DFT results

r2SCAN + Boltzmann transport predicts that cubic Laves phase Al2Sc (remark: this method missed its lab check) has a resistivity due to electron-phonon scattering at 295 K of 15.9 μΩ cm, a resistivity due to electron-phonon scattering at 373 K of 20.9 μΩ cm and a resistivity due to electron-phonon scattering at 673 K of 38.7 μΩ cm.
r2SCAN on HSE06 geometries predicts that the point defect Fe_{Si} in β-Si3N4 (No. 176) (charge 0, spin 2, about Cs symmetry, nucleus: N with 2 Si at 1.73 to 1.74 Å and 1 Fe at 1.81 Å, 1.81 Å from the atom with the most spin) (remark: the ground state is unsure; in a test radical the isotropic part was over 25% off the all-electron value) has a ¹⁴N isotropic hyperfine coupling constant of 0.15 MHz and an axial part b of the ¹⁴N hyperfine interaction (A∥ = a_iso + 2b) of -1.86 MHz.
a mean-field microkinetic model on optB88-vdW//rev-vdW-DF2 (worse than guessing on published processes) gives thermal ALD of Ni2Si on Ni-terminated δ-Ni2Si(100) (axes b < a < c) from Ni(dmap)2, then SiH2Cl2 (doses: 10 Pa for 2 s then 100 Pa for 10 s, with 5 s purges, dmap: 1-dimethylamino-2-propoxide) (remark: this model missed its lab check; growth from the precursor alone may be false; the model has no sink for the precursor's carbon, so any that stays limits growth; some by-products' volatility is assumed; no growth of Ni2Si, with solid SiO2 favoured; that may be false, as this functional puts deposition too far uphill; not yet steady) a net Ni atom uptake per ALD cycle at 100 °C of 0.00 atoms/nm² and a net Si atom uptake per ALD cycle at 100 °C of 0.00 atoms/nm².
r2SCAN predicts that interstitial Co in bixbyite In2O3 (Ia-3) (remark: a lower state may be missing) has a μ_Co in the PAW sphere at defect charge state q = +1 of 1.99 μB.
HSE06 predicts that V2GeC MAX phase (DFT-r2SCAN optimised crystal structure) has a Fermi velocity averaged over the Fermi surface of 4.87 ×10⁵ m/s.
harmonic transition-state theory on RPBE//rev-vdW-DF2 gives CH2N* dissociation to CH2* + N* at the (0001) surface of cobalt a log10 kf(200 °C) in s⁻¹ of -1.9, a log10 kf(300 °C) in s⁻¹ of 0.7, a log10 kf(400 °C) in s⁻¹ of 2.6 and a log10(k_rev/s⁻¹) at 300 °C, per site at unit coverages of 3.1.
r2SCAN gives monoclinic (P21/c) HfO2 with Y on 6.25% of the cation sites and Ta on 6.25% of the cation sites (stress-free, one quasi-random Hf28Y2Ta2O64 cell) (remark: not checked against measurements) a min(apc, bpc, cpc) of 5.124 Å, a second-longest pseudocubic lattice parameter of 5.192 Å and a length of the longest pseudocubic cell edge of 5.303 Å.
r2SCAN gives Li substituting for Ta at the unstable stacking fault for 1/2[1-11] slip on (110) in Ta (No. 229) a Q_Bader(Li), site nearest the fault plane of 0.82 e, a shortest interatomic distance from Li at the site adjacent to the fault plane (closest site) of 2.801 Å, a Bader charge of Li far from the fault of 0.82 e, a nearest-neighbor distance of Li far from the fault of 2.849 Å and a relaxation volume far from the fault of -3.0 Å³.
HSE06 on r2SCAN geometries predicts that a Ga atom (neighbours O at 1.85, 1.88, 1.92, 1.92 and 2.09 Å; nearest metal Ga at 2.88 Å; 4.54 Å from the defect) at an O vacancy (charge +1; the missing O was bonded to 2 Ga; nearest metals Ga at 1.7 Å, Ga at 1.9 Å, Ga at 3.0 Å, Ga at 3.5 Å and Ga at 3.6 Å) in amorphous Ga2O3 (remark: a learned potential made the glass; this form is never the stable one in HSE06) has a s-like net spin within the atom's PAW radius of 0.001 electrons, a np↑ − np↓ within the atomic PAW sphere of 0.000 electrons and a d-projected spin population within the atomic PAW sphere of 0.001 electrons.
B3LYP-D4/C-PCM gives the first transition state in the aqueous cleavage of the Si-O bond of Si(NH2)3-OSiH3 (a cluster model of silicon oxynitride) by water (helped by H3PO4) (3 further explicit waters, etchant at 1 mol/L, associative path; at this point: Si-O forms) a length of the Si–O bond to the leaving group of 1.657 Å, an imaginary frequency magnitude of 99 1/cm, a d(Si–O) of the forming bond of 2.305 Å and an entering group–reaction centre–leaving group angle of 175 °.
ωB97M-V//ωB97X-D3(BJ) predicts that the gas-phase dissociation AsH(tBu) → As(tBu) + H (remark: not checked against measurements) has a bond strength (BDE, 0 K) of 2.93 eV.
LAK on r2SCAN geometries gives an In atom (with a share of the trapped electrons; neighbours O at 2.10, 2.12, 2.16 and 2.35 Å; nearest metal Ga at 2.74 Å; 1.77 Å from the defect) at an O vacancy holding one H (charge -1; as H on metal; the missing O was bonded to 1 In and 2 Ga; nearest metals Ga at 1.7 Å, In at 1.8 Å, Ga at 2.3 Å, Ga at 3.2 Å and Ga at 3.3 Å) in amorphous mixed oxide of indium, gallium and zinc in the atomic proportions 1:4:1 (remark: such values missed their lab check, which had only other elements; a learned potential made the glass; metals trap two of the electrons, and in HSE06 such forms are almost never as stable as charge +1) a ¹¹⁵In quadrupole coupling C_Q (eQV_zz/h) of -145 MHz and an EFG tensor asymmetry of 0.57.
B3LYP-D4/C-PCM with 12 explicit outer waters predicts that aqueous [SbCl5]²⁻ (square pyramidal, singlet) has an average antimony–chlorine bond length of 2.644 Å, a hydrogen-bond number NHB (donor: solute, acceptor: outer waters) of 0.00 and a number of hydrogen bonds donated to the solute by outer-shell water molecules of 8.
optB88-vdW//rev-vdW-DF2 predicts that O2* → 2 O* on EtCp-precovered Ir(111) (1.9 EtCp/nm²) (slab area 1.61 × 10⁻¹⁴ cm² per cell) (remark: the same calculation in rev-vdW-DF2 missed its lab check on clean surfaces' barriers; the clean surface's cell may differ in width) has a transition-state destabilisation relative to the clean surface, both energies referenced to the gas (positive = less stable) of -0.13 eV.
HSE06 on r2SCAN geometries predicts that a Ga atom (bonded to 4 O; 3.98 Å from the defect) at an O vacancy (charge 0; the missing O was bonded to 1 Ga and 3 Zn; nearest metals Zn at 1.5 Å, Zn at 1.6 Å, Zn at 1.9 Å, Ga at 2.6 Å and Zn at 3.1 Å) in amorphous mixed oxide of indium, gallium and zinc in the atomic proportions 1:3:6 (remark: such values missed their lab check; a learned potential made the glass; includes a lasting rearrangement of the glass) has a NQCC C_Q for Ga-71 of -18.4 MHz.
r2SCAN+rVV10 gives AlN (wurtzite), La content 16.7% of cation sites ((0001) film, +3% biaxial strain, one Al40La8N48 SQS) (remark: this method missed its lab check) an electronic dielectric constant in the basal plane of 5.18 and an out-of-plane optical dielectric constant (parallel to c) of 5.23.
B2GP-PLYP-D3(BJ)//ωB97X-D3(BJ) predicts that the gas-phase dissociation SiMe2(OEt) → SiMe2 + OEt (remark: not checked against measurements; a structure keeps a stray imaginary mode) has a bond strength (BDE, 0 K) of 3.82 eV.
r2SCAN predicts that an O atom (bonded to 2 In and 1 Ga; 2.72 Å from the defect) at an O vacancy holding one H (charge +1; as H on metal; the missing O was bonded to 1 In and 3 Zn; nearest metals Zn at 1.9 Å, Zn at 2.3 Å, In at 2.6 Å, Zn at 2.9 Å and Ga at 3.2 Å) in amorphous InGaZnO4 quenched at 270 K/ps (remark: such values missed their lab check; a learned potential made the glass; includes a lasting rearrangement of the glass) has a ¹⁷O quadrupolar coupling constant C_Q of 5.39 MHz and an EFG tensor asymmetry of 0.18.
r2SCAN on r2SCAN+rVV10 geometries gives a surface Ru atom (bonded to 6 Al and 4 Ru, and to C and O of the adsorbate; 0.1 Å above the adsorbate-free surface's top heavy atom) beside intact adsorbed EtCOOH on pristine RuAl(110) (at a coverage of 1.00/nm²) a Bader charge on Ru in the ground state of -1.18 e and a q_Bader(Ru) with the core hole (hole charge included) of -1.17 e.
HSE06 gives an O atom (bonded to 4 Zr at 2.10 to 2.25 Å; 5.0 Å into the amorphous ZrO2 from the SiO2/ZrO2 interface nearest the channel's upper face) in a stack of ZrO2/SiO2 bilayer on (001) silicon (remark: one small model of the interface) a q_O (IAO, ground state) of -0.80 e.
PBE0-D3(BJ)//ωB97X-D3(BJ) gives gaseous AuCl(PMe3) (name: chloro(trimethylphosphine)gold) (remark: not checked against measurements) a vertical IP of 8.90 eV and an IE_ad of 8.68 eV.
r2SCAN+rVV10 predicts that the reaction HfBr2* + Cl* + HBr(g) → HfBr3* + HCl(g) at a top Hf atom (originally bonded to 4 O and 3 Cl) on chlorine-terminated m-HfO2(-111) with a Cl surface density of 9.2 nm⁻² (periodic surface cell, 1.31 nm² in area) (remark: not checked against measurements; includes the strain of a crowded layer; may include a rearrangement of the surface) has an energy of reaction for ligand uptake of 0.02 eV.
transition-state theory on CCSD(T)//PBE0-D3(BJ) predicts that the gas-phase reaction SiH3(SMe) → SiH2 + MeSH (remark: not checked against measurements; the saddle lies below the separated products) has a log10 of the high-pressure-limit rate constant in s⁻¹ at 200 °C of -14.5, a log10 of the high-pressure-limit rate constant in s⁻¹ at 300 °C of -9.6 and a log10 of the high-pressure-limit rate constant in s⁻¹ at 400 °C of -6.1.
ωB97M-V/SMD//B3LYP-D4 predicts that the aqueous oxidation of the Si-Ge bond of Si(GeH3)(OH)2-GeH3 (a cluster model of SiGe) by peracetic acid with HF (3 extra explicit H2O, preassociated etchant at 1 mol/L, multistep oxidation) (remark: this method missed its lab check; ωB97M-V's barriers for Ge and SiGe are far above those from measured etch rates) has a largest free energy barrier at 25 °C measured from the reactants or any preceding minimum of 81.5 kJ mol⁻¹ and a log₁₀(k_TST/s⁻¹) per bond (25 °C, [preassociated etchant] = 1 M) of -1.5.
ωB97X-D3(BJ) predicts that gaseous WI6⁺ (doublet, rearranged, cation of: tungsten hexaiodide) has a distance between the closest pair of tungsten and iodine atoms of 2.516 Å.
r2SCAN gives monolayer NbOCl2 (NbOI2 type) (at +2% strain along the metal-oxygen chain axis with the other axis held, relaxed from a polar start) (remark: not checked against measurements) a lattice constant along the metal-oxygen chain axis of 3.958 Å, a lattice constant along the halogen-bridged axis of 6.712 Å, a vertical centre-to-centre distance between the highest and lowest atoms of 3.89 Å, a metal dimerization (long minus short metal-metal distance across the halogen bridges) of 0.835 Å, a 2D electric polarization in the plane of the sheet of 209 pC/m and a metal-ion effective charge averaged over its polar off-centering of 9.0 e.
one-shot HSE06 on r2SCAN+rVV10 orbitals and geometries predicts that a freestanding ZnO thin film with (10-10) orientation and 3 cation layers derived from the wurtzite structure (P63mc) (unpassivated) (remark: not checked against measurements) has a surface energy per unit area (mean of both faces) of 1.0 J m⁻² and a ΔE vs. bulk WZ (P63mc) of 348.7 meV per cation.
HISS gives N_O in amorphous In-Zn oxide (In:Zn = 1:5) (averaged over sites, EF = CBM, ½N2 and ½O2 references) (remark: a learned potential made the glass; not checked against measurements, and a related check on crystals missed; a single hole may be bound too weakly) a defect formation energy, q = 0 of 4.89 eV.
binary-encounter-Bethe (BEB) theory on Hartree-Fock orbitals with an ωB97M-V threshold gives gaseous VH3 (name: vanadium trihydride) (remark: not checked against measurements; its ionization threshold is unsure; Hartree-Fock's electronic state may differ from DFT's) a total electron impact ionisation cross-section at 70 eV of 5.52 Å², a total electron impact ionisation cross-section at 100 eV of 5.22 Å², a total electron impact ionisation cross-section at 200 eV of 4.07 Å², a total electron impact ionisation cross-section at 500 eV of 2.40 Å² and a total electron impact ionisation cross-section at 1000 eV of 1.47 Å².
r2SCAN on HSE06 geometries predicts that the point defect Si_{i} in 4H-SiC (4H polytype, charge +3, spin 1/2, about C3v symmetry, nucleus: C with 4 Si at 1.81 to 1.90 Å, 3.64 Å from the atom with the most spin, mean of 3 alike) (remark: this charge is never the stable one; in a test radical the isotropic part was over 25% off the all-electron value) has a ¹³C Fermi contact term a of 4.32 MHz and an axial component b of the carbon-13 hyperfine tensor (A∥ = a + 2b) of 0.45 MHz.
B3LYP-D4/C-PCM with no outer waters gives the C5H8NO2 monoanion in an aqueous medium (singlet; ligand, in any protonation state: L-prolinate) a maximum harmonic frequency ω_max of 3527 1/cm.
r2SCAN + spin-orbit coupling + Boltzmann transport with a constant mean free path predicts that Li7Ge2 (No. 65) (geometry optimized at the r²SCAN level, axis convention c < a < b) (remark: the same calculation in r2SCAN missed its lab check; so anisotropic that a polycrystal's value can lie far from the mean) has an apparent Hall density at T = 295 K based on the magnitude of the average RH of 2.27 ×10²² cm⁻³ and a μH(295 K) per nm of mean free path of 0.556 cm²/(V s).